[ωB97M-V//ωB97X-D3(BJ)] the product complex of the gas-phase abstraction MoOCl4 + GeH3 → MoOCl3 + GeH3Cl, doublet (remark: not checked against measurements): relative enthalpy ΔH at 298 K (isolated reactants taken as zero) = -273.2 kJ mol⁻¹
[B2GP-PLYP-D3(BJ)//ωB97X-D3(BJ)] gas-phase dissociation ZrCl3(dmae) → ZrCl2(dmae) + Cl, dmae: 2-dimethylaminoethoxo (remark: not checked against measurements): bond dissociation energy at 0 K = 5.02 eV
[harmonic transition-state theory on RPBE//rev-vdW-DF2] bond-breaking step HCOOH* → HCOO* + H* on fluorine-precovered rhodium (111), 9.9 F nm⁻², 1.01 nm² cell (remark: the barrier may be too high, as the path starts above the reactants' lowest state; any barrier to entering the layer is left out): log10(reaction probability per collision from the gas) at 300 °C, site blocking by the layer ignored = -15.5
[r2SCAN on r2SCAN+rVV10 geometries] adsorbate-free cubic-phase TaN(100) with structural distortion, surface Ta atom (bonded to 5 N, and to O of the adsorbate; 0.5 Å below the adsorbate-free surface's top heavy atom; one of 2 alike) beside the adsorbed product of the step MoO2Cl2 → MoO2Cl* + Cl*, coverage 0.65 per nm² (remark: the thin slab distorts; the surface is metastable, as it has a lower form; the program warned about the relaxation's electronic state; the product may have lower forms): Bader charge on Ta in the ground state = 2.18 e, Bader charge of Ta with the core hole (hole charge included) = 1.70 e, range of initial-state Ta 4f7/2 core-level shifts among like atoms (max − min) = 0.14 eV
[r²SCAN] dititanium nitride (space group P42/mnm, No. 136), P at a vacancy trap on the Ti sublattice, P next to 5 Ti and 1 N, host N displaced off the lattice sites, including the vacancy's formation, P taken from PH3 with release of H2, removed Ti referred to the pure element (remark: not checked against measurements): dissolution energy neglecting zero-point vibrations = 3.08 eV, ZPE-corrected solution energy = 2.90 eV
[r2SCAN+rVV10] hydroxylated monoclinic ZrO2 (-111) surface with 4.5 bridging OH/nm², after uptake of 3.0 HCl/nm², 1.33 nm² cell (remark: a rebuilt layer, which a real surface needn't reach; from a provisional projection): average ICOHP of the Cl-Zr bonds for added Cl coordinated to 1 Zr = -3.06 eV, ICOBI bond index of the Cl–Zr bonds, averaged over added Cl with Zr coordination number 1 = 0.49
[HSE06] hexagonal lanthana (space group P-3m1, No. 164), silicon on the lanthanum site, charge 0, spin 1/2, about Cs symmetry, nucleus: Si with 4 O at 1.65 to 1.68 Å, part of the defect, 3.95 Å from the atom with the most spin (remark: this charge is never the stable one; probably depends on the cell's size; the isotropic part lacks core polarization): ²⁹Si isotropic hyperfine coupling constant = -16.7 MHz, A_dip(²⁹Si) (A∥ = A_iso + 2A_dip) = -0.36 MHz
[DD-r2SCAN] quartz-type germania, sulfur on the oxygen site, net spin 0 μB at charge +2 and 1 μB at charge +1, in a metastable form at charge +1 (remark: it has rearranged away from the named sites; the same atoms are lower as another defect): (2+/1+) CTL above the VBM = 4.15 eV, (2+/1+) CTL below the CBM = 3.67 eV
[r²SCAN] an O vacancy near the interface of orthorhombic HfO2(100) on amorphous SiO2, 5.8 Å into the orthorhombic HfO2 from interface 1, at a site bonded to 3 Hf (remark: one site in one model; the same calculation in HSE06 missed its lab check): Fermi energy, from the orthorhombic HfO2 VBM, at which charge states +2 and +1 are equally stable = 2.87 eV, Fermi energy, from the orthorhombic HfO2 VBM, at which charge states +1 and 0 are equally stable = 3.36 eV, Fermi energy, from the orthorhombic HfO2 VBM, at which charge states 0 and -1 are equally stable = 4.45 eV, Fermi energy, from the orthorhombic HfO2 VBM, at which charge states -1 and -2 are equally stable = 4.52 eV
[ωB97X-D3(BJ)] gas-phase addition of BCl3 onto Nb((CH3)3CN)(N(CH3)2)3, yielding the adduct Nb(BCl2NC(CH3)3)(N(CH3)2)3Cl: relative entropy ΔS of the singlet TS in step 2 of 2 at 298 K and 1 bar (separated reactants as zero) = -210.4 J/(mol K), ZPE correction to the TS enthalpy relative to the isolated reactants (singlet surface, step 2 of 2) = 10.0 kJ mol⁻¹
[PBEsol on r2SCAN+rVV10 geometries] Zr-site co-substituted BaZrO3 perovskite (1 Ga + 1 Ta, 8-f.u. cell), lowest arrangement found, stress-free, space group P4/m, pseudocubic axes a ≤ b ≤ c (remark: not checked against measurements; its symmetry isn't settled): a-axis Born effective charge averaged over the Ta atoms = 7.37 e, mean tantalum dynamical effective charge along the b axis = 7.32 e, average Born effective charge of Ta along the c axis = 7.32 e, a-axis Born effective charge averaged over the Ga atoms = 3.91 e, mean gallium dynamical effective charge along the b axis = 3.96 e, average Born effective charge of Ga along the c axis = 3.96 e
[r2SCAN+rVV10] amorphous SiO2 with 4.1 OH per nm², band of the antisymmetric N-C stretch of CH3 bonded to N (mixed with the antisymmetric Si-O stretch of O bonded to two Si; the lower in wavenumber of 2 such; one mode per cell) at the reacting site after the step O-H* + SiMe2(NMe2)2 → O-SiMe(NMe2)2* + CH4, 1.5 nm² cell (remark: one small patch, and a learned potential made the glass; the product may have lower forms): mean bond length ⟨r⟩ of the stretching bonds = 1.471 angstrom, Cartesian force constant of the bonded pair projected onto the bond axis = 18.5 eV/Å², relative weight of the specified vibration in the band = 40 %